baddeleyite-type hafnia, point defect As$_{O}$, 3-coordinate O site, mean O–Hf bond length 2.08 Å, spin-only moments 0 μB (charge +7) and 1 μB (charge +6)
functional: HSE06
remark: it has rearranged away from the named sites; one charge is never the lowest (negative U); an unsure charge correction
mass-weighted displacement ΔQ between charge states +7 and +6: 6.37 amu^½ Å
ΔR$_{max}$ between charge states +7 and +6: 0.59 Å